r2SCAN meta-GGA gives SrYGa$_{4}$ in I$\bar{4}$m2, #119 an optical dielectric constant (real part, 633 nm) of 3.3 and an imaginary part of the relative permittivity at 633 nm of 15.
r2SCAN+U gives Li$_{2}$MnV(PO$_{4}$)$_{2}$F$_{2}$ in P$\bar{1}$, #2 a Mn 3d orbital occupancy per atom of 4.8, a band center ε_3d − E$_{VBM}$ of occupied Mn states of -4.45 eV, a V 3d orbital occupancy per atom of 3.0, a band center ε_3d − E$_{VBM}$ of occupied V states of -2.46 eV, a P 3p orbital occupancy per atom of 1.0 and a band center ε_3p − E$_{VBM}$ of occupied P states of -6.74 eV.
HSE06 hybrid DFT gives CrTa$_{2}$Te$_{6}$ in P$\bar{1}$, #2 a theoretical band gap of 0.0 eV.
r2SCAN+rVV10 predicts that Pd$_{2}$Te$_{3}$ in R$\bar{3}$c, #167 has a Pd 4d partial density of states at the Fermi level per eV per Pd atom of 0.31, a Te 5s partial density of states at the Fermi level per eV per Te atom of 0.039 and a Te 5p partial density of states at the Fermi level per eV per Te atom of 0.53.
r2SCAN+rVV10 predicts that Ba$_{2}$NiZn in R3m, #160 (remark: metallic, and in good metals electrons carry most of the heat) has a bulk/shear modulus ratio of 2.81, a longitudinal sound velocity of 2.33 km/s, a speed of sound (transverse waves) of 1.14 km/s, an average elastic wave velocity v$_{m}$ of 1.28 km/s, a Debye temperature of 117 K and a κ$_{ph}$,min of 0.24 W m-1 K-1.
r2SCAN meta-GGA gives IrAuSn$_{2}$ in P$\bar{3}$m1, #164 a small-sphere absorption in water over the 400–700 nm range of 17 μm²/μm³ and a small-sphere absorption in water over the 700–1350 nm range of 6.1 μm²/μm³.
r2SCAN meta-GGA predicts that CeCuInS$_{3}$ in Cmcm, #63 has an average volume per atom of 24 Å³ per atom.
r2SCAN+rVV10 predicts that Sr3Ce2HfP6 in C2/m has an average volume per atom of 25 Å³ per atom.
r2SCAN+U+rVV10 shifted to the HSE06 gap predicts that MnH2F6 in C2/c has a direct absorption onset at α = 1 μm⁻¹ of 4.49 eV, a theoretical excess of the optical onset over the energy gap of 0.03 eV, a direct absorption onset at α = 10 μm⁻¹ of 6.08 eV, a linear absorption coefficient (direct transitions, 589 nm) of 0.00 per μm and an ideal solar cell efficiency for a 0.5 μm thick absorber with direct absorption only of 0.0 %.
r2SCAN meta-GGA gives YbPtIn$_{4}$ in Cmcm, #63 an unscreened plasma energy of the conduction electrons of 4.41 eV, a minimum unscreened plasma energy over polarizations of 3.55 eV, an energy of the lowest plasmon mode of 12.12 eV, a −Re(ε)/Im(ε) at a wavelength of 633 nm of 0.22, a solar absorptance α$_{s}$ (opaque) of 33 % and a luminous transmittance of a 10 nm thick film of 17 %.
r2SCAN+rVV10 predicts that NaLi$_{2}$Tl$_{3}$Br$_{6}$ in C2/m, #12 has an electron effective mass for density of states calculations of 1.1 m₀, a conduction-band effective DOS at 300 K of 2.7e+19 cm⁻³, a splitting between the lowest and second-lowest conduction bands of 0.23 eV, a hole effective mass m$_{p}$* of 0.68 m₀, a hole DOS mass m$_{dh}$ of 0.91 m₀ and a N$_{V}$ (300 K) of 2.2e+19 cm⁻³.
r2SCAN meta-GGA predicts that TaCu$_{5}$Au$_{4}$ in P4/mmm, #123 has a Ta 5d partial density of states at the Fermi level per eV per Ta atom of 1.23, a Cu 3d partial density of states at the Fermi level per eV per Cu atom of 0.12 and an Au 5d partial density of states at the Fermi level per eV per Au atom of 0.075.
r2SCAN+rVV10 gives K$_{3}$TiS$_{3}$ in C2/m, #12 a d$_{NN}$(Ti–S) of 2.30 Å and a d$_{NN}$(K–S) of 2.99 Å.
r2SCAN+rVV10 shifted to the HSE06 gap gives C19H12ClF3O3 in P-1 a static refractive index n(0) of 1.83, a high-frequency dielectric constant of 3.35, a refractive index at 589 nm of 1.95, a static electronic birefringence of 0.597, a birefringence (λ = 589 nm) of 0.778 and a constringence of 6.4.
r2SCAN+rVV10 predicts that LaAsTe in Pnma, #62 has a ⟨q$_{Bader}$⟩(La) of 1.66 e, a ⟨q$_{Bader}$⟩(As) of -0.60 e and a ⟨q$_{Bader}$⟩(Te) of -1.06 e.
HSE06 hybrid DFT gives Ce$_{6}$MnSi$_{2}$S$_{14}$ in P3, #143 a theoretical min. direct gap of 2.37 eV.
r2SCAN+U predicts that CsFeBP$_{3}$O$_{11}$ in Pnma, #62 has a B$_{0}$ of 90 GPa.
HSE06 hybrid DFT gives forsterite (Mg$_{2}$SiO$_{4}$) in Pnma, #62 a theoretical band gap of 6.7 eV. Experiment gives it a band gap of 8.4 eV (forsterite, single crystal).
r2SCAN+rVV10 predicts that C$_{4}$H$_{14}$F$_{6}$N$_{2}$O$_{6}$P$_{2}$U$_{2}$ in P2$_{1}$/c, #14 has an effective mass of holes at 10° to the bc-plane normal of 16 m₀ and a m$_{h}$* along b of 30 m₀.
r2SCAN meta-GGA predicts that CoPt$_{2}$Zn in Pmmm, #47 has a μ_0M_s of 0.53 T and a spin polarization P at the Fermi energy of -29 %.
r2SCAN meta-GGA predicts that Ba$_{6}$Ag$_{2}$In in Immm, #71 has a nearest-neighbour Ag–Ag distance of 2.85 Å, a d$_{NN}$(Ba–Ag) of 3.42 Å and a d$_{NN}$(Ba–In) of 3.67 Å.
r2SCAN+rVV10 predicts that K2CrNp2S6 in C2/m has an absolute value of the nuclear quadrupole coupling constant of chromium of 3.70 MHz and a highest pure quadrupole resonance frequency of chromium of 1.97 MHz.
r2SCAN+U predicts that FeWO$_{4}$ in Pbcn, #60 has an electron effective mass for density of states calculations of 10 m₀, a conduction-band effective DOS at 300 K of 8.4e+20 cm⁻³, an energy separation to the next conduction band of the same spin of 0.00 eV, a hole effective mass m$_{p}$* of 45 m₀, a hole DOS mass m$_{dh}$ of 24 m₀ and a N$_{V}$ (300 K) of 2.9e+21 cm⁻³.
r2SCAN+U gives Rb$_{2}$NaNi$_{2}$F$_{7}$ in I4/mmm, #139 an energy above the hull (EAH) of 44 meV/atom and a crystallographic density D$_{x}$ of 4.25 g/cm³.